formula & space group & system & theory & result & experiment \\
\hline
Sr$_{3}$AlO$_{4}$F & I4/mcm, tetragonal & - & DFT (r2SCAN) & average volume per atom 14 Å^3/atom & - \\
Pt$_{11}$ZnGe$_{24}$ & P2/m, monoclinic & - & DFT (r2SCAN) & B$_{0}$ 118 GPa & - \\
TiV$_{2}$O$_{7}$ & Pa$\bar{3}$, cubic & Sn at the vanadium position & the study of a defect (r2SCAN, against HSE06's band edges) & ΔH$_{f}$ of the defect at E$_{F}$ = E$_{VBM}$ + E$_{g}$/2 in its most favorable growth limit 2.56 eV & - \\
elpasolite-type (NH$_{4}$)$_{2}$NaGaF$_{6}$ & - & - & DFT (r2SCAN) & ion-clamped dielectric constant (r²SCAN) 2.10 & - \\
monoclinic Ga2S3 & Cc & - & hybrid DFT (HSE06) & computed smallest direct band-gap energy E$_{g}$,dir 2.95 eV & band gap 3.2 eV \\
Ta$_{2}$CuGa$_{3}$ & P6$_{3}$/mmc, hexagonal & - & DFT (PBEsol) & B$_{0}$ 182 GPa & - \\
Nb$_{15}$MoB$_{16}$ & Cmm2, orthorhombic & - & DFT (r2SCAN) & net magnetization 0.0 μ_B/atom & - \\
Ti$_{3}$Tc$_{2}$Zn & P4/mmm, tetragonal & - & r2SCAN+rVV10 & ρ 7.51 g/cm³; signed distance to the hull of all other phases (positive above) 3 meV per atom; crystal binding energy relative to isolated atoms 5.44 eV atom⁻¹; DOS at the Fermi level 0.74 per eV per atom & - \\
Cu$_{3}$TaSe$_{2}$S$_{2}$ & Cmm2, orthorhombic & (110) facet & HSE06, as a correction to r2SCAN & electron affinity (EA) from the HSE06 hybrid functional 2.47 eV; IP (HSE06, most stable facet) 5.13 eV & - \\
Y$_{16}$CrMo$_{15}$O$_{48}$ & P$\bar{1}$, triclinic & (121) facet & r2SCAN+U & specific surface energy 1.6 J m⁻² & - \\
PbBiVO$_{5}$ & C2/m, monoclinic & - & DFT (r2SCAN) & computed electronic band gap 2.8 eV & - \\
Ag2HgSiTe4 & I-42m & - & HSE06 with spin-orbit coupling where it matters, at 300 K & m*$_{DOS}$,h (HSE06) 0.36 mₑ & - \\
Sc$_{4}$Mg$_{3}$ & I4/mmm, tetragonal & - & r2SCAN+rVV10 & average volume per atom 24 Å^3/atom & - \\
BaBS$_{3}$ & P1, triclinic & (110) facet & r2SCAN+rVV10 & specific surface energy 0.4 J m⁻² & - \\
ordered Mg$_{0.125}$Zn$_{1.875}$TaN$_{3}$ & P1, triclinic & - & r2SCANh & heat of formation -0.7 eV atom⁻¹ & - \\
Sc$_{12}$Co$_{6}$In & Im$\bar{3}$, cubic & (110) facet & DFT (r2SCAN) & r2SCAN energy change on adsorption of CH$_{4}$ without dissociation -0.23 eV & - \\